NaOsO3 (#62) was studied in vdW-DF (remark: doubtful: it includes the strain energy of another functional's geometry), where its ΔEf equals -1.45 eV/atom.

Within MACE-MPA-0 (machine-learned potential), NiPd5Sn8 (#1) is found to have a ΔEf of -0.43 eV/atom.

U4ReOsAl6 (#164) was studied in mBEEF (remark: doubtful), where its ΔEf equals -0.12 eV/atom.

Within r2SCAN+SOC, Y3AsS2 (#164) (remark: doubtful: it includes the strain energy of another functional's geometry) is found to have a ΔEf of -2.17 eV/atom.

Within GGA-PBEsol, CaIn2TeS3 (#5) is found to have a ΔEf of -0.84 eV/atom.

Zr3Ir2RhAl3 (P-62m) was studied in HSE06 (remark: doubtful: it includes the strain energy of another functional's geometry), where its ΔEf equals -1.07 eV/atom.

Ti2Se (#12) was studied in r²SCAN, where its ΔEf equals -0.90 eV/atom.

TiCoGe (P63mc) was studied in PET-OMat-S (machine-learned potential), where its ΔEf equals -0.57 eV/atom.

Rh3GeBi2 (#36) was studied in optB88-vdW (remark: doubtful: it includes the strain energy of another functional's geometry), where its ΔEf equals -0.16 eV/atom.

RaZnPF (#129) was studied in r2SCAN+D4, where its ΔEf equals -2.04 eV/atom.

Fe3N2 (Pnma) was studied in r²SCAN, where its ΔEf equals 0.12 eV/atom.

LiAl2In3S4Se4 (P-4) was studied in HSE06, where its ΔEf equals -0.91 eV/atom.

Within MACE-MPA-0 (machine-learned potential), Bi2Te3 (bismuth telluride) (#62) (remark: doubtful: it includes the strain energy of another functional's geometry) is found to have a ΔEf of -0.21 eV/atom. Measurements on Bi2Te3 (hexagonal, R-3m) find a formation enthalpy of -78.7 kJ/mol, or -0.163 eV/atom (298 K).

Au2Cu3 (#166) was studied in r2SCAN+rVV10, where its ΔEf equals 0.07 eV/atom.

Within LAK, La4BiAsSe2 (#10) (remark: doubtful: it includes the strain energy of another functional's geometry) is found to have a ΔEf of -1.80 eV/atom.

Ti2AgCu3 (#156) was studied in r²SCAN, where its ΔEf equals 0.15 eV/atom.

Cu3AgHg2Si2Se4Te4 (#5) was studied in MACE-MPA-0+D3(BJ) (machine-learned potential), where its ΔEf equals -0.12 eV/atom.

VSiTe (#129) was studied in LDA (remark: doubtful: it includes the strain energy of another functional's geometry), where its ΔEf equals -0.37 eV/atom.

Li2TlAsSe2S2 (Fmm2) was studied in LDA, where its ΔEf equals -0.69 eV/atom.

Within vdW-DF-cx, Lu2AuCu (Pmc21) (remark: doubtful: it includes the strain energy of another functional's geometry) is found to have a ΔEf of -0.55 eV/atom.

Within HSE06, Ir4BiSb3Se4 (#146) is found to have a ΔEf of -0.61 eV/atom.

Within TM, BaSrAg2Sn12 (#139) (remark: doubtful: it includes the strain energy of another functional's geometry) is found to have a ΔEf of -0.22 eV/atom.

Sc2ZrTaNi8Ga4 (Imm2) was studied in HSE06, where its ΔEf equals -0.56 eV/atom.

Within r²SCAN, NaAgCdSe2 (P3m1) (remark: doubtful: it includes the strain energy of another functional's geometry) is found to have a ΔEf of -0.73 eV/atom.